Relaxed structures from a DFT study of Pb on Al's site in Al7BN8 (Cm)

They can include metastable forms and reference structures, such as a clean host or a free molecule. Learned potentials proposed many of the starting structures, and made any amorphous part.

A periodic cell (Al41B6N48Pb, charge +1), relaxed in r2SCAN with forces of up to 0.40 eV/Å left:
96
Lattice="9.7657 0 0.0055 4.8829 -9.1373 0.0027 -0.0177 0 -10.5579" pbc="T T T"
N 12.837 -6.086 -10.544
N 8.021 -3.017 -10.539
Al 9.893 -3.042 -10.538
N 5.268 -7.636 -9.632
Pb 7.392 -7.626 -9.613
N 10.337 -7.589 -9.628
Al 12.251 -7.583 -9.64
Al 2.481 -4.601 -9.638
N 5.492 -4.557 -9.64
N 10.375 -4.58 -9.623
Al 7.368 -4.479 -9.645
Al 2.49 -1.556 -9.649
N 5.501 -1.571 -9.622
Al 7.369 -1.56 -9.63
N 10.38 -1.484 -9.639
Al 4.953 -4.586 -7.857
Al 4.953 -1.524 -7.851
Al 9.844 -1.53 -7.853
Al 4.874 -7.605 -7.806
Al 9.917 -7.627 -7.805
N 12.749 -7.494 -7.779
N 3.039 -4.702 -7.803
Al 9.835 -4.552 -7.849
N 7.919 -4.458 -7.804
N 7.928 -1.655 -7.799
N 3.034 -1.398 -7.801
N 7.99 -7.761 -7.584
N 5.709 -9.127 -7.01
N 5.541 -6.103 -6.995
N 10.592 -6.072 -6.997
B 12.21 -6.083 -6.976
Al 2.5 -3.056 -6.982
N 5.71 -3.056 -7.017
B 7.335 -3.044 -6.99
N 10.427 -3.041 -6.994
N 5.552 -0.028 -6.978
Al 7.383 -0.027 -6.964
Al 7.378 -6.06 -6.92
B 2.457 -0.027 -6.929
N 12.748 -6.097 -5.396
N 7.865 -3.047 -5.409
N 2.977 -0.025 -5.371
Al 4.879 -6.094 -5.267
N 3.143 -3.056 -5.266
Al 5.016 -3.05 -5.261
Al 9.764 -3.047 -5.279
Al 4.882 -0.015 -5.266
N 8.028 -0.004 -5.25
N 8.022 -6.081 -5.218
Al 9.896 -6.087 -5.242
Al 0.134 -0.003 -5.247
Al 12.262 -7.653 -4.367
N 5.504 -7.59 -4.353
Al 7.381 -7.585 -4.357
N 10.379 -7.644 -4.362
N 5.5 -4.596 -4.359
Al 7.376 -4.584 -4.364
Al 2.501 -4.541 -4.374
N 10.389 -4.538 -4.359
Al 2.493 -1.584 -4.369
N 10.382 -1.554 -4.355
N 5.507 -1.509 -4.359
Al 7.385 -1.494 -4.367
Al 4.961 -7.626 -2.579
Al 9.84 -7.606 -2.587
Al 4.96 -4.551 -2.586
Al 9.843 -4.572 -2.59
Al 4.959 -1.545 -2.589
Al 9.843 -1.52 -2.582
N 12.812 -7.746 -2.522
N 7.92 -7.491 -2.511
N 7.921 -4.678 -2.537
N 3.047 -4.448 -2.53
N 3.042 -1.679 -2.542
N 7.931 -1.394 -2.524
B 7.346 -6.05 -1.768
Al 2.502 -0.039 -1.76
N 5.719 -0.003 -1.766
N 5.709 -6.087 -1.731
N 10.436 -6.091 -1.744
Al 12.267 -6.094 -1.727
B 2.463 -3.067 -1.732
N 5.551 -3.046 -1.712
Al 7.391 -3.033 -1.704
N 10.597 -3.05 -1.734
N 0.665 -0.003 -1.709
B 7.335 -0.005 -1.749
N 7.939 -5.931 -0.235
N 2.995 -3.077 -0.123
N 3.227 -0.157 -0.07
N 7.821 -0.008 -0.123
Al 4.943 -6.056 -0.004
Al 9.84 -6.057 -0.022
Al 4.89 -3.051 -0.001
Al 5.109 -0.034 -0.001
Al 9.701 -0.037 -0.021

A periodic cell (Al41B6N48Pb, charge -1), relaxed in r2SCAN with forces of up to 0.43 eV/Å left:
96
Lattice="9.7657 0 0.0055 4.8829 -9.1373 0.0027 -0.0177 0 -10.5579" pbc="T T T"
Al 4.862 -3.059 -10.553
Al 4.863 -6.083 -10.55
N 8.013 -3.011 -10.542
Al 9.883 -3.042 -10.534
Al 5.105 -0.011 -10.545
N 5.494 -4.579 -9.65
Al 7.391 -4.527 -9.691
Al 2.512 -1.512 -9.662
N 10.387 -1.478 -9.65
N 4.73 -7.68 -9.623
Pb 7.272 -7.583 -9.585
N 10.424 -7.587 -9.621
Al 12.436 -7.582 -9.643
Al 2.456 -4.575 -9.636
N 10.364 -4.569 -9.615
N 5.491 -1.586 -9.616
Al 7.344 -1.573 -9.638
Al 4.96 -4.6 -7.867
Al 9.826 -4.553 -7.852
Al 4.947 -1.533 -7.853
Al 9.863 -1.509 -7.864
Al 4.823 -7.605 -7.803
Al 9.934 -7.645 -7.808
N 3.045 -4.69 -7.806
N 7.912 -4.466 -7.809
N 7.94 -1.64 -7.813
N 3.042 -1.411 -7.797
N 12.692 -7.467 -7.67
N 8.102 -7.799 -7.425
N 5.716 -9.107 -7.005
N 5.543 -6.115 -6.994
N 10.579 -6.059 -6.986
B 12.187 -6.114 -6.952
Al 2.499 -3.052 -6.994
N 5.708 -3.068 -7.019
B 7.335 -3.063 -7.003
N 10.423 -3.034 -7.001
N 5.566 -0.065 -6.965
B 7.396 -9.107 -6.893
Al 7.399 -6.119 -6.934
Al 7.379 -0.03 -6.947
N 12.749 -6.091 -5.366
N 7.86 -3.043 -5.431
Al 4.879 -6.095 -5.269
N 3.132 -3.056 -5.27
Al 5.002 -3.053 -5.265
Al 9.758 -3.047 -5.289
N 2.969 -0.048 -5.306
Al 4.867 -0.015 -5.27
N 8.004 -6.066 -5.203
Al 9.874 -6.089 -5.247
Al 0.141 -0.003 -5.248
N 8.033 -0.011 -5.234
Al 12.262 -7.653 -4.36
N 10.378 -7.645 -4.374
N 5.486 -4.593 -4.359
Al 7.359 -4.57 -4.385
Al 2.494 -4.539 -4.374
N 10.383 -4.534 -4.367
Al 2.481 -1.595 -4.352
N 10.371 -1.562 -4.353
N 5.497 -1.518 -4.356
Al 7.375 -1.502 -4.373
N 5.501 -7.589 -4.348
Al 7.38 -7.582 -4.344
Al 4.967 -7.62 -2.567
Al 9.83 -7.611 -2.597
Al 4.96 -4.556 -2.576
N 7.912 -4.627 -2.593
Al 9.822 -4.574 -2.595
Al 4.936 -1.546 -2.582
Al 9.837 -1.52 -2.58
N 12.818 -7.739 -2.528
N 7.924 -7.493 -2.524
N 3.046 -4.432 -2.544
N 3.023 -1.688 -2.54
N 7.923 -1.409 -2.546
N 10.44 -6.095 -1.784
Al 12.256 -6.082 -1.753
N 5.699 -0.007 -1.788
N 5.708 -6.084 -1.71
B 7.394 -6.007 -1.739
B 2.459 -3.059 -1.728
N 10.587 -3.054 -1.735
N 5.543 -3.043 -1.709
Al 7.385 -3.031 -1.708
N 0.663 -0.006 -1.705
Al 2.516 -0.025 -1.727
B 7.306 -0.039 -1.741
N 8.043 -5.834 -0.343
N 7.747 -0.083 -0.199
N 2.987 -3.065 -0.125
N 3.276 -0.162 -0.084
Al 9.865 -6.077 -0.03
N 12.787 -6.005 -0.031
Al 9.63 -0.063 -0.037

A periodic cell (Al41B6N48Pb, charge -3), relaxed in r2SCAN with forces of up to 0.45 eV/Å left:
96
Lattice="9.7657 0 0.0055 4.8829 -9.1373 0.0027 -0.0177 0 -10.5579" pbc="T T T"
N 7.99 -3.01 -10.522
Al 9.861 -3.021 -10.527
Al 5.057 -0.003 -10.532
Al 12.43 -7.579 -9.696
Al 2.474 -4.556 -9.689
Al 7.397 -4.538 -9.684
N 4.809 -7.661 -9.635
N 10.416 -7.579 -9.634
N 5.5 -4.569 -9.643
N 10.379 -4.55 -9.626
N 5.467 -1.575 -9.605
Al 7.329 -1.574 -9.61
Al 2.492 -1.48 -9.618
N 10.368 -1.463 -9.63
Pb 7.28 -7.497 -9.549
N 3.048 -4.669 -7.866
Al 4.961 -4.604 -7.858
Al 9.829 -4.55 -7.863
Al 4.822 -7.591 -7.802
Al 9.936 -7.645 -7.813
N 12.686 -7.489 -7.754
N 7.918 -4.465 -7.801
N 7.933 -1.643 -7.785
Al 4.945 -1.533 -7.835
Al 9.856 -1.506 -7.844
N 3.043 -1.407 -7.761
N 8.115 -7.815 -7.388
N 5.705 -9.105 -6.997
N 5.534 -6.11 -6.958
N 10.566 -6.057 -7.024
B 12.191 -6.11 -7.023
Al 2.509 -3.075 -6.971
N 5.713 -3.063 -7.01
B 7.346 -3.044 -6.982
N 10.429 -3.036 -6.997
N 5.574 -0.061 -6.962
B 7.421 -9.112 -6.859
Al 7.393 -6.123 -6.916
Al 7.387 -0.003 -6.929
N 12.72 -6.08 -5.565
N 7.878 -3.026 -5.424
Al 9.773 -9.135 -5.25
Al 9.908 -6.083 -5.25
Al 9.784 -3.054 -5.272
Al 5.003 -3.046 -5.252
N 2.986 -0.06 -5.291
Al 5.024 -9.131 -5.233
N 12.916 -9.101 -5.207
Al 4.82 -6.09 -5.192
N 8.026 -6.059 -5.197
N 3.133 -3.087 -5.239
N 10.408 -7.633 -4.37
N 5.519 -4.563 -4.368
Al 7.376 -4.561 -4.374
N 10.416 -4.537 -4.365
Al 7.382 -1.474 -4.354
N 5.535 -7.606 -4.35
Al 7.399 -7.577 -4.327
Al 12.334 -7.521 -4.277
Al 2.568 -4.655 -4.291
Al 2.485 -1.609 -4.325
N 10.371 -1.557 -4.346
N 5.5 -1.509 -4.345
Al 9.88 -7.61 -2.587
Al 4.857 -7.527 -2.596
Al 4.855 -4.637 -2.607
N 7.949 -4.629 -2.594
Al 9.871 -4.552 -2.589
Al 4.922 -1.565 -2.568
Al 9.813 -1.482 -2.571
N 7.965 -7.47 -2.516
N 3.012 -1.591 -2.512
N 7.908 -1.469 -2.53
N 12.743 -7.96 -2.417
N 2.981 -4.201 -2.438
Al 12.364 -6.07 -1.932
N 10.501 -6.082 -1.804
N 5.52 -9.087 -1.718
Al 7.372 -9.091 -1.711
N 5.78 -6.079 -1.682
B 7.432 -5.992 -1.744
N 5.522 -3.089 -1.721
Al 7.367 -3.072 -1.706
B 2.447 -2.96 -1.7
N 10.554 -2.989 -1.71
B 7.295 -0.086 -1.71
N 5.663 -0.046 -1.75
N 8.099 -5.805 -0.359
Al 9.917 -6.058 -0.063
N 12.805 -6 -0.097
N 2.984 -2.993 -0.08
N 7.754 -0.109 -0.14
Al 4.896 -6.067 -0.012
Al 4.874 -3.055 -0.002
N 3.208 -0.092 -0.031
Al 9.634 -0.044 -0.044

A periodic cell (Al41B6N48Pb, charge -2, atomic moments summing to 0.5 μB), relaxed in r2SCAN with forces of up to 0.41 eV/Å left:
96
Lattice="9.7657 0 0.0055 4.8829 -9.1373 0.0027 -0.0177 0 -10.5579" pbc="T T T"
Al 4.877 -6.091 -10.554
Al 4.876 -3.073 -10.55
Al 9.882 -3.051 -10.535
N 8.014 -3.047 -10.535
Al 5.129 -0.023 -10.549
N 5.511 -4.591 -9.654
Al 7.432 -4.605 -9.656
Al 2.523 -1.502 -9.667
N 10.394 -1.488 -9.655
N 4.706 -7.678 -9.616
N 10.456 -7.606 -9.631
Al 12.449 -7.587 -9.64
Pb 7.298 -7.52 -9.555
Al 2.461 -4.582 -9.637
N 10.371 -4.57 -9.622
N 5.507 -1.599 -9.616
Al 7.36 -1.592 -9.639
Al 4.979 -4.6 -7.871
Al 9.789 -4.579 -7.866
Al 4.947 -1.53 -7.856
Al 9.861 -1.521 -7.867
Al 4.837 -7.612 -7.802
Al 9.89 -7.635 -7.833
N 3.055 -4.7 -7.807
N 7.893 -4.343 -7.754
N 7.945 -1.604 -7.816
N 3.042 -1.442 -7.799
N 12.705 -7.463 -7.659
N 8.082 -7.891 -7.394
N 5.708 -9.132 -6.997
N 5.561 -6.118 -7.006
Al 7.439 -6.122 -7.045
N 10.586 -6.067 -6.986
B 12.192 -6.121 -6.954
Al 2.496 -3.073 -6.999
N 5.697 -3.052 -7.013
N 10.42 -3.053 -7.007
B 7.339 -3.034 -6.993
N 5.563 -0.055 -6.974
B 2.509 -0.015 -6.88
Al 7.374 -0.014 -6.95
N 12.757 -6.093 -5.364
N 7.858 -3.019 -5.416
Al 4.892 -6.1 -5.287
N 8 -6.072 -5.259
Al 9.868 -6.095 -5.258
N 3.123 -3.066 -5.268
Al 4.994 -3.05 -5.269
Al 9.755 -3.054 -5.294
N 2.966 -0.079 -5.285
Al 4.862 -0.017 -5.279
Al 0.133 -0.015 -5.249
N 8.026 -0.012 -5.229
Al 12.263 -7.651 -4.361
N 5.503 -7.597 -4.361
Al 7.384 -7.587 -4.383
N 10.379 -7.648 -4.378
N 5.484 -4.595 -4.373
Al 7.359 -4.573 -4.429
Al 2.492 -4.549 -4.375
N 10.381 -4.544 -4.37
N 10.366 -1.572 -4.35
N 5.491 -1.518 -4.353
Al 7.369 -1.501 -4.364
Al 2.475 -1.611 -4.339
Al 4.971 -7.626 -2.579
Al 9.832 -7.616 -2.599
N 7.924 -7.504 -2.564
Al 4.961 -4.563 -2.588
N 7.91 -4.622 -2.642
Al 9.817 -4.586 -2.596
Al 4.934 -1.551 -2.578
Al 9.837 -1.527 -2.576
N 12.825 -7.743 -2.533
N 3.048 -4.439 -2.548
N 3.022 -1.699 -2.534
N 7.926 -1.419 -2.541
N 10.441 -6.103 -1.779
B 7.397 -6.012 -1.791
N 5.713 -0.015 -1.796
N 5.703 -6.09 -1.734
Al 12.257 -6.089 -1.75
B 2.465 -3.063 -1.724
N 5.546 -3.053 -1.714
Al 7.39 -3.054 -1.706
N 10.588 -3.062 -1.737
B 7.317 -0.054 -1.742
N 0.67 -0.01 -1.71
Al 2.525 -0.018 -1.721
N 8.039 -5.839 -0.436
N 7.765 -0.099 -0.206
N 2.995 -3.069 -0.127
N 3.316 -0.172 -0.097
Al 9.835 -6.091 -0.011
N 12.798 -6.006 -0.037
Al 9.654 -0.056 -0.029

A periodic cell (Al41B6N48Pb, atomic moments summing to 0.7 μB), relaxed in r2SCAN with forces of up to 0.20 eV/Å left:
96
Lattice="9.7657 0 0.0055 4.8829 -9.1373 0.0027 -0.0177 0 -10.5579" pbc="T T T"
N 8.019 -3.005 -10.542
Al 9.889 -3.042 -10.535
Al 5.069 -0.019 -10.55
Al 7.381 -4.5 -9.671
N 5.128 -7.655 -9.64
N 10.361 -7.585 -9.624
Al 12.291 -7.584 -9.643
Pb 7.369 -7.547 -9.571
Al 2.476 -4.593 -9.637
N 5.494 -4.563 -9.647
N 10.375 -4.578 -9.623
N 5.496 -1.569 -9.623
Al 7.361 -1.558 -9.635
Al 2.498 -1.532 -9.646
N 10.383 -1.487 -9.64
Al 4.962 -4.596 -7.864
Al 9.833 -4.559 -7.853
Al 4.953 -1.532 -7.851
Al 9.855 -1.529 -7.855
Al 4.865 -7.613 -7.813
Al 9.918 -7.646 -7.797
N 12.737 -7.493 -7.755
N 3.044 -4.708 -7.802
N 7.92 -4.46 -7.807
N 7.935 -1.653 -7.805
N 3.042 -1.414 -7.791
N 8.052 -7.814 -7.437
N 5.713 -9.129 -7.002
N 5.544 -6.113 -6.997
N 10.591 -6.075 -6.996
B 12.206 -6.097 -6.974
Al 2.505 -3.061 -6.985
N 5.713 -3.064 -7.021
B 7.342 -3.051 -6.999
N 10.43 -3.047 -6.998
N 5.567 -0.051 -6.967
Al 7.388 -0.033 -6.959
Al 7.39 -6.095 -6.932
B 2.487 -0.013 -6.892
N 12.752 -6.101 -5.389
N 7.866 -3.042 -5.422
Al 4.883 -6.099 -5.272
N 3.14 -3.061 -5.263
Al 5.011 -3.052 -5.266
Al 9.764 -3.052 -5.286
N 2.975 -0.052 -5.317
Al 4.876 -0.021 -5.262
N 8.016 -6.073 -5.213
Al 9.888 -6.091 -5.245
Al 0.14 -0.008 -5.246
N 8.033 -0.008 -5.244
Al 12.263 -7.655 -4.365
N 5.504 -7.592 -4.353
Al 7.384 -7.585 -4.353
N 10.381 -7.648 -4.368
N 5.492 -4.595 -4.366
Al 7.367 -4.574 -4.387
Al 2.502 -4.547 -4.375
N 10.393 -4.54 -4.367
N 10.375 -1.564 -4.352
N 5.507 -1.517 -4.353
Al 7.384 -1.498 -4.367
Al 2.486 -1.599 -4.348
Al 4.967 -7.622 -2.577
Al 9.837 -7.607 -2.591
N 7.92 -4.636 -2.588
Al 9.836 -4.57 -2.599
Al 4.961 -4.549 -2.587
Al 4.952 -1.543 -2.582
Al 9.841 -1.519 -2.579
N 12.815 -7.744 -2.524
N 7.925 -7.489 -2.525
N 3.049 -4.442 -2.534
N 3.036 -1.683 -2.531
N 7.928 -1.392 -2.529
N 10.445 -6.09 -1.765
B 7.369 -6.011 -1.777
N 5.711 -0.001 -1.766
N 5.709 -6.079 -1.736
Al 12.269 -6.09 -1.735
B 2.463 -3.06 -1.727
N 10.594 -3.051 -1.734
N 5.549 -3.044 -1.711
Al 7.39 -3.028 -1.708
N 0.664 -0.004 -1.714
Al 2.507 -0.024 -1.739
B 7.328 -0.011 -1.742
N 7.989 -5.837 -0.346
N 2.993 -3.072 -0.12
N 3.221 -0.14 -0.061
N 7.805 -0.022 -0.143
Al 4.929 -6.067 -0.006
Al 9.841 -6.059 -0.036
N 12.837 -6.066 0.003
Al 4.887 -3.052 0.002
Al 9.69 -0.046 -0.026

A periodic cell (Al41B6N48Pb, charge -5), relaxed in r2SCAN with forces of up to 0.17 eV/Å left:
96
Lattice="9.7657 0 0.0055 4.8829 -9.1373 0.0027 -0.0177 0 -10.5579" pbc="T T T"
Al 4.886 -3.077 -10.548
N 8.009 -3.063 -10.51
Al 9.874 -3.027 -10.53
Al 5.127 -0.029 -10.544
N 10.474 -7.606 -9.656
Al 12.459 -7.577 -9.691
Al 2.483 -4.561 -9.696
N 5.533 -4.593 -9.652
N 4.674 -7.665 -9.629
Pb 7.278 -7.457 -9.556
Al 7.483 -4.655 -9.606
N 10.397 -4.541 -9.641
N 5.504 -1.602 -9.596
Al 7.359 -1.608 -9.604
Al 2.522 -1.463 -9.635
N 10.389 -1.467 -9.638
Al 9.834 -7.586 -7.868
N 3.074 -4.672 -7.881
Al 4.996 -4.588 -7.87
Al 9.742 -4.614 -7.896
Al 4.841 -7.6 -7.814
N 7.939 -1.562 -7.781
N 3.034 -1.451 -7.765
Al 4.939 -1.51 -7.838
Al 9.852 -1.523 -7.849
N 12.703 -7.464 -7.723
N 7.868 -4.231 -7.7
N 8.048 -7.947 -7.394
Al 7.477 -6.103 -7.109
N 5.572 -6.11 -6.999
N 10.59 -6.062 -7.009
B 12.209 -6.126 -7.017
Al 2.498 -3.11 -6.988
N 10.417 -3.069 -7.013
N 5.682 -3.017 -6.993
B 7.351 -2.978 -6.965
N 0.807 -0.005 -6.988
N 5.555 -0.017 -6.98
Al 12.253 -9.091 -6.93
B 2.52 -0.043 -6.866
N 12.748 -6.07 -5.572
N 7.875 -2.973 -5.392
Al 9.772 -9.127 -5.266
Al 4.856 -6.09 -5.251
N 8.027 -6.063 -5.284
Al 9.906 -6.083 -5.266
Al 9.78 -3.059 -5.286
Al 4.985 -3.036 -5.257
N 2.986 -0.093 -5.274
N 12.9 -9.087 -5.196
N 3.118 -3.099 -5.24
Al 0.122 -0.003 -5.243
N 5.531 -7.605 -4.372
Al 7.403 -7.582 -4.394
N 10.413 -7.627 -4.373
N 5.514 -4.565 -4.388
Al 7.379 -4.559 -4.445
N 10.414 -4.542 -4.366
Al 12.345 -7.492 -4.263
Al 2.57 -4.677 -4.286
Al 2.484 -1.623 -4.319
N 10.37 -1.561 -4.346
N 5.495 -1.502 -4.344
Al 7.378 -1.461 -4.336
N 7.944 -4.626 -2.665
Al 9.883 -7.61 -2.592
Al 4.88 -7.55 -2.604
N 7.965 -7.484 -2.582
Al 4.868 -4.627 -2.617
Al 9.865 -4.569 -2.589
Al 4.927 -1.562 -2.563
Al 9.827 -1.494 -2.566
N 3.02 -1.601 -2.518
N 7.925 -1.484 -2.524
N 12.774 -7.972 -2.413
N 2.997 -4.202 -2.445
Al 12.356 -6.073 -1.932
N 10.495 -6.09 -1.788
B 7.435 -6 -1.818
N 5.699 -0.05 -1.774
N 5.544 -9.099 -1.717
Al 7.403 -9.086 -1.705
N 5.757 -6.083 -1.727
N 5.537 -3.088 -1.723
Al 7.386 -3.101 -1.698
B 2.474 -2.97 -1.7
N 10.565 -3.002 -1.717
B 7.33 -0.099 -1.714
N 8.081 -5.829 -0.489
N 7.77 -0.15 -0.16
N 12.818 -5.985 -0.12
N 3.005 -2.999 -0.089
N 3.317 -0.143 -0.076
Al 4.915 -6.089 -0.013
Al 9.862 -6.076 -0.019
Al 9.654 -0.037 -0.033

A periodic cell (Al41B6N48Pb, charge -4, atomic moments summing to 0.5 μB), relaxed in r2SCAN with forces of up to 0.32 eV/Å left:
96
Lattice="9.7657 0 0.0055 4.8829 -9.1373 0.0027 -0.0177 0 -10.5579" pbc="T T T"
Al 4.866 -3.064 -10.549
N 7.992 -3.045 -10.507
Al 9.861 -3.023 -10.523
Al 5.097 -0.014 -10.534
Al 12.45 -7.576 -9.687
Al 2.47 -4.559 -9.689
N 4.725 -7.653 -9.623
N 10.448 -7.59 -9.639
N 5.513 -4.577 -9.642
Al 7.435 -4.608 -9.637
N 10.376 -4.548 -9.627
N 5.485 -1.589 -9.595
Al 7.343 -1.593 -9.601
Al 2.507 -1.467 -9.625
N 10.376 -1.463 -9.629
Pb 7.29 -7.461 -9.536
N 3.054 -4.669 -7.871
Al 4.973 -4.594 -7.86
Al 9.789 -4.565 -7.869
Al 4.825 -7.591 -7.799
Al 9.889 -7.625 -7.836
N 7.935 -1.601 -7.777
Al 4.94 -1.521 -7.831
Al 9.852 -1.507 -7.841
N 3.036 -1.426 -7.758
N 12.686 -7.474 -7.73
N 7.894 -4.327 -7.734
N 8.084 -7.883 -7.384
N 5.696 -9.118 -6.986
N 5.546 -6.106 -6.971
Al 7.427 -6.112 -7.017
N 10.564 -6.057 -7.017
B 12.191 -6.114 -7.018
Al 2.502 -3.089 -6.973
N 5.696 -3.04 -6.998
B 7.349 -3.012 -6.969
N 10.423 -3.044 -6.998
N 5.565 -0.041 -6.964
Al 12.261 -9.116 -6.92
B 2.527 -0.01 -6.858
N 12.727 -6.072 -5.567
N 7.875 -2.997 -5.4
Al 9.77 -9.13 -5.252
Al 9.902 -6.081 -5.254
Al 9.78 -3.052 -5.271
N 2.984 -0.075 -5.277
Al 5.012 -9.133 -5.23
N 12.906 -9.09 -5.194
Al 4.832 -6.086 -5.213
N 8.02 -6.059 -5.246
N 3.123 -3.092 -5.234
Al 4.992 -3.038 -5.25
N 5.529 -7.603 -4.356
Al 7.397 -7.576 -4.36
N 10.409 -7.627 -4.369
N 5.514 -4.561 -4.373
Al 7.375 -4.558 -4.405
N 10.413 -4.537 -4.363
Al 12.337 -7.502 -4.264
Al 2.568 -4.665 -4.284
Al 2.482 -1.614 -4.317
N 10.368 -1.556 -4.338
N 5.495 -1.504 -4.338
Al 7.378 -1.465 -4.339
Al 9.878 -7.61 -2.587
Al 4.866 -7.537 -2.596
Al 4.857 -4.631 -2.609
N 7.944 -4.625 -2.626
Al 9.863 -4.559 -2.587
Al 4.92 -1.562 -2.56
Al 9.818 -1.485 -2.562
N 7.961 -7.476 -2.548
N 3.013 -1.595 -2.512
N 7.915 -1.476 -2.521
N 12.758 -7.966 -2.409
N 2.985 -4.199 -2.437
Al 12.357 -6.07 -1.932
N 10.496 -6.085 -1.795
B 7.428 -5.999 -1.78
N 5.68 -0.047 -1.759
N 5.53 -9.089 -1.709
Al 7.388 -9.088 -1.703
N 5.765 -6.08 -1.699
N 5.525 -3.088 -1.717
Al 7.373 -3.086 -1.695
B 2.454 -2.961 -1.693
N 10.556 -2.995 -1.707
B 7.309 -0.094 -1.708
N 8.085 -5.821 -0.426
N 12.802 -5.99 -0.108
N 2.988 -2.997 -0.078
N 3.273 -0.12 -0.054
N 7.757 -0.13 -0.143
Al 4.897 -6.071 -0.009
Al 9.887 -6.071 -0.043
Al 9.641 -0.036 -0.03

A periodic cell (Al41B6N48Pb, charge +1), relaxed in r2SCAN with forces of up to 0.14 eV/Å left:
96
Lattice="9.7657 0 0.0055 4.8829 -9.1373 0.0027 -0.0177 0 -10.5579" pbc="T T T"
Al 4.868 -3.039 -10.551
N 3.134 -0.024 -10.552
N 12.894 -6.102 -10.528
N 8.015 -3.04 -10.528
Al 9.89 -3.049 -10.529
Al 4.997 -0.018 -10.55
N 5.573 -7.643 -9.84
Al 7.449 -7.643 -9.69
Al 12.165 -7.581 -9.702
N 10.306 -7.589 -9.644
Al 2.487 -4.604 -9.648
N 10.376 -4.596 -9.631
N 5.486 -4.548 -9.63
Al 7.373 -4.531 -9.646
Al 7.367 -1.555 -9.645
Al 2.488 -1.495 -9.644
N 5.493 -1.547 -9.63
N 10.367 -1.487 -9.626
Pb 4.917 -7.625 -7.852
Al 9.829 -4.561 -7.861
Al 4.943 -4.507 -7.858
Al 9.822 -1.605 -7.857
Al 4.946 -1.508 -7.859
N 7.879 -7.742 -7.793
Al 9.814 -7.624 -7.847
N 12.556 -7.476 -7.804
N 3.029 -4.706 -7.799
N 7.925 -4.425 -7.804
N 7.917 -1.637 -7.797
N 3.048 -1.414 -7.797
Al 7.439 -6.055 -6.959
N 10.543 -6.08 -6.996
B 12.152 -6.059 -6.98
Al 2.499 -3.056 -6.975
N 10.429 -3.077 -6.981
N 5.71 -3.014 -7.006
B 7.335 -3.041 -6.988
B 2.504 -0.055 -6.967
N 5.495 -0.001 -6.981
Al 7.312 -0.042 -6.956
N 5.601 -5.918 -6.89
N 0.896 -0.176 -6.917
N 12.739 -6.093 -5.4
N 7.865 -3.046 -5.4
N 2.994 -0.013 -5.381
N 3.142 -3.051 -5.255
Al 9.764 -3.065 -5.268
Al 4.879 -0.003 -5.252
N 8.023 -0.001 -5.264
Al 4.868 -6.052 -5.209
N 8.028 -6.089 -5.231
Al 9.895 -6.092 -5.228
Al 5.017 -3.032 -5.248
Al 0.127 -0.039 -5.193
N 5.499 -7.589 -4.374
Al 7.386 -7.585 -4.361
Al 12.261 -7.648 -4.359
Al 7.385 -4.594 -4.351
Al 2.496 -4.533 -4.357
Al 2.505 -1.571 -4.352
Al 7.384 -1.496 -4.356
N 10.387 -7.642 -4.348
N 5.506 -4.565 -4.335
N 10.388 -4.547 -4.343
N 10.388 -1.582 -4.336
N 5.509 -1.494 -4.347
Al 4.967 -7.626 -2.587
Al 9.846 -7.603 -2.572
Al 9.85 -4.58 -2.569
Al 4.961 -4.534 -2.573
Al 4.967 -1.535 -2.573
Al 9.846 -1.536 -2.572
N 12.816 -7.742 -2.52
N 7.928 -7.489 -2.518
N 7.935 -4.688 -2.516
N 3.049 -4.443 -2.515
N 3.052 -1.66 -2.517
N 7.931 -1.397 -2.516
N 5.718 -6.078 -1.77
N 0.671 -0.013 -1.754
N 10.601 -9.136 -1.735
B 7.35 -6.08 -1.734
N 10.44 -6.093 -1.713
Al 12.277 -6.091 -1.708
N 10.601 -3.051 -1.72
B 2.464 -3.049 -1.714
N 5.554 -3.038 -1.699
Al 7.393 -3.045 -1.696
Al 2.51 -0.01 -1.717
B 7.341 -0.002 -1.732
N 12.746 -9.134 -0.112
N 7.878 -6.071 -0.135
N 2.988 -3.051 -0.112
Al 9.759 -0.036 -0.057
Al 5.022 -6.055 -0.038
Al 9.763 -6.072 -0.011
